According to HSE06 on r²SCAN geometries, a Zn atom (bonded to 4 O; 2.04 Å from the defect) at an O vacancy holding one H (charge -1; as H on metal; the missing O was bonded to 2 Ga and 2 Zn; nearest metals Zn at 2.0 Å, Ga at 2.0 Å, Zn at 2.0 Å, Ga at 2.4 Å and Zn at 3.3 Å) in amorphous InGaZnO4 (remark: such values missed their lab check; a learned potential made the glass; metals trap two of the electrons, and in HSE06 such forms are almost never as stable as charge +1) has a quadrupole coupling C_Q of ⁶⁷Zn of 30.1 MHz.

At the r2SCAN level, a Zn atom (neighbours O at 1.88, 2.01 and 2.02 Å; H at 1.63 Å; nearest metal Zn at 2.72 Å; 1.63 Å from the defect) at an O vacancy holding one H (charge -1; as H on metal; the missing O was bonded to 1 Ga and 2 Zn; nearest metals Zn at 1.6 Å, Zn at 1.7 Å, Zn at 2.1 Å, Zn at 2.2 Å and Zn at 3.3 Å) in amorphous oxide with a metal composition of In:Ga:Zn = 1:1:4 (remark: such values missed their lab check; a learned potential made the glass; it may ionize in a larger cell; metals trap two of the electrons, and in HSE06 such forms are almost never as stable as charge +1; includes a lasting rearrangement of the glass) shows a quadrupole coupling C_Q of ⁶⁷Zn of 17.8 MHz and a field-gradient asymmetry η of 0.83.